Computed values

RPBE on r2SCAN geometries predicts that interstitial beryllium diffusion in Ti [P6$_{3}$/mmc] (remark: not checked against measurements) has a dissolution energy of Be at the rate-limiting saddle point (reference: bulk beryllium) of 2.12 eV.

r2SCAN on r2SCAN+rVV10 geometries predicts that a free-standing (011) film of 4 cation layers cut from polar orthorhombic (Pca21) HfO2 (polar axis c, 1×2 cell, with 1 × (O²⁻ added on the positive face and O²⁻ taken off on the negative face) per 74 Å² cell, faces named by its polarization as cut) (remark: not checked against measurements; the film left that phase as it relaxed, and what it became depends on the search; the bare film is only metastable) has an energy of the modified slab minus that of the bare slab, per pair of charges added to the faces of -2.642 eV.

r2SCAN+rVV10 gives a Ti atom (in Cl3Ti; bonded to 3 Cl, and to 3 O of the surface) of the adsorbed product of the step O-H* + TiCl4 → O-TiCl3* + HCl on O-terminated TiN(111) (1 ML of O on the sites of the next N layer, with H on one third of the O atoms) (coverage 1.08 × 10¹⁴ cm⁻²) (remark: an idealized termination; the product may have lower forms) a shortest Ti-Cl bond distance of 2.22 angstrom, a longest Ti–Cl bond of 2.32 angstrom, a minimum Ti–O bond distance to the substrate of 2.09 angstrom, a max. Ti-O bond length (adsorbate-substrate) of 2.16 angstrom and a height above the topmost non-hydrogen atom of the adsorbate-free surface of 1.4 angstrom.

PBEsol predicts that the band of the rock of CH3 bonded to O (6 modes per cell) at the reacting site before the step O-Hf(OMe)3* → O-HfH(OMe)2* + H2C=O (earlier: Hf(OMe)4 monomer binds at O-H and loses OMe as MeOH) on SiO$_{2}$(101) (α-cristobalite, 4.9 single silanols/nm²) (A$_{cell}$ = 1.6 nm²) (remark: not checked against measurements; rough, from few k-points) has an infrared intensity per cell, sum of the two in-plane polarizations of 66 km/mol.